First-principles data

| formula | symmetry | case | functional | remark | EA [eV] |
|---|---|---|---|---|---|
| NaBa2RuO6 | - | (110) film, about 12 Å thick | HSE06 | doubtful | 5.05 |
| HfSSe | - | sheet | HSE06 | - | 4.78 |
| InAt3 | C2/m | ultrathin sheet, 2-layer | HSE06+D3 | - | 4.31 |
| NaLiZnO2(100) surface | C2/m | t_film = 15.8 Å | PBEsol | - | 2.30 |
| Al2GeTe(110) surface | I-42d | t_film = 14.8 Å | SCAN | - | 4.35 |
| FeCN2(11-20) surface | P6_3/mmc | t_film = 4.6 Å | HSE06 | not the ground state; doubtful | 3.24 |
| RbBrF2(11-20) surface | R-3m | t_film = 9.1 Å | PBEsol | - | 3.18 |
| half-Heusler NaCdAs(110) surface | - | t_film = 4.6 Å | HISS | - | 2.51 |